{"formula": "orthorhombic Al8N2P4SbAs", "sg": "Fmm2, #42", "case": "+1.5% [001] uniaxial strain", "xc": "PBEsol", "DOS near EF (about ±0.4 eV) [states/eV per atom]": 0.070, "strain energy per atom [meV/atom]": 0.834, "axial stress under uniaxial loading (tensile positive) [GPa]": 0.949}
{"formula": "monoclinic Au3Ag2MgSr", "sg": "C2, #5", "case": "lattice parameters set to CaMgAg2Au3 values", "xc": "r2SCAN", "bulk modulus K [GPa]": 101}
{"formula": "tetragonal AgKC2", "sg": "P4_2/mmc, #131", "xc": "DD-PBE0", "calculated VBM–CBM gap [eV]": 4.03}
{"formula": "β-tridymite SiO2", "sg": "P6_3/mmc, #194", "case": "shear strain of +1.5% between the [11-20] and [0001] directions", "xc": "mTASK", "conduction-band effective mass [m₀]": 0.58, "lab value": "SiO2 (amorphous): electron mass = 0.5 m_e (film, tunnelling effective mass, thermally grown thin oxide, Fowler-Nordheim tunnelling)"}
{"formula": "tetragonal In4SrGe3", "sg": "P4/mmm, #123", "xc": "HSE06", "calculated VBM–CBM gap [eV]": 0.00}
{"formula": "Ti4S2Se5Te", "sg": "P3m1", "xc": "r2SCAN", "optical reflectance for 589 nm light [%]": 38.84, "real refractive index (589 nm)": 2.469, "extinction coefficient κ (λ = 589 nm)": 2.029, "real refractive index (193 nm)": 1.265, "extinction coefficient κ (λ = 193 nm)": 1.694}
{"formula": "cotunnite HfO2", "xc": "r2SCAN", "threshold energy for strong absorption (10 per micrometer) [eV]": 5.696, "optical reflectance for 589 nm light [%]": 15.80, "real refractive index (589 nm)": 2.319, "extinction coefficient κ (λ = 589 nm)": 0.000, "real refractive index (193 nm)": 3.265, "extinction coefficient κ (λ = 193 nm)": 0.540, "lab value": "HfO2 (phase not stated): refractive index = 1.95 (infrared)"}
{"formula": "monoclinic BiYSr2O2Te3", "sg": "Cm, #8", "xc": "r2SCAN", "conduction-band effective mass [m₀]": 0.74}
{"formula": "monoclinic Ag2Mn3Ru", "sg": "Pm, #6", "xc": "PET-OMat-S (machine-learned potential)", "remark": "doubtful", "softest optical mode frequency at q = 0 (negative if unstable) [cm^-1]": 68.00}
{"formula": "monoclinic PbSrBa2S4", "sg": "P2/m, #10", "xc": "r2SCAN", "mean bond length between the Pb site and its 6 nearest neighbours [angstrom]": 3.061}
{"formula": "cubic RuCrTa2", "sg": "Fm-3m, #225", "xc": "r2SCAN", "DOS near EF (about ±0.2 eV) [states/eV per atom]": 0.250, "mean magnitude of the group velocity on the Fermi surface [10⁵ m/s]": 4.845}
{"formula": "B2 FeSi", "case": "(111) biaxial strain, ε = +1%", "xc": "r2SCAN+rVV10", "mean atomic volume [Å³ per atom]": 10.2}
{"formula": "orthorhombic Rh2Ta", "sg": "Pnma, #62", "xc": "r2SCAN", "mean atomic volume [Å³ per atom]": 15.1}
{"formula": "AgCu5", "sg": "P2/m", "xc": "optB86b-vdW", "remark": "doubtful: it includes the strain energy of another functional's geometry", "E_f [eV atom⁻¹]": 0.07}
{"formula": "β-AlCo", "xc": "PBEsol", "mean atomic volume [Å³ per atom]": 11.2}
{"formula": "karrooite (Ti2MgO5)", "sg": "Cmcm, #63", "xc": "revTPSS", "calculated direct band gap [eV]": 2.953, "lab value": "band gap = 3.6 eV (298 K)"}
{"formula": "monoclinic Ni2Ge2TeSe", "sg": "P2_1, #4", "xc": "r2SCAN", "mean bond length between the Ni site and its 6 nearest neighbours [angstrom]": 2.462}
{"formula": "tetragonal CuLiSO4", "sg": "I-4, #82", "xc": "vdW-DF", "arithmetic mean of the Voigt and Reuss shear moduli [GPa]": 13.69, "E_VRH [GPa]": 37.33, "elastic modulus C11 [GPa]": 56.70, "elastic modulus C12 [GPa]": 34.71, "elastic modulus C13 [GPa]": 42.71}
{"formula": "C18H8N4Te2", "sg": "C2/m", "xc": "r2SCAN", "DOS near EF (about ±0.4 eV) [states/eV per atom]": 0.128}
{"formula": "RbMgBiCl6", "sg": "P312", "case": "at 3 GPa", "xc": "N12", "mean atomic volume [Å³ per atom]": 27.5}
{"formula": "orthorhombic NbMoS4", "sg": "Amm2, #38", "xc": "HSE06+D3(BJ)", "DOS near EF (about ±0.4 eV) [states/eV per atom]": 0.319}
{"formula": "trigonal Al2Au2Ni2TaZr", "sg": "P3m1, #156", "xc": "r2SCAN", "mean atomic volume [Å³ per atom]": 16.0}
{"formula": "Lu3O4Br", "sg": "P4/mmm", "xc": "r2SCAN", "remark": "doubtful: the cell is unstable against strain in DFT", "arithmetic mean of the Voigt and Reuss shear moduli [GPa]": 26.52, "E_VRH [GPa]": 70.21, "elastic modulus C11 [GPa]": 199.0, "elastic modulus C12 [GPa]": 69.97, "elastic modulus C13 [GPa]": 13.21, "elastic modulus C33 [GPa]": 83.50}
{"formula": "tetragonal PdRu3Sc4", "sg": "P4/mmm, #123", "xc": "revTPSS", "DOS near EF (about ±0.4 eV) [states/eV per atom]": 0.607}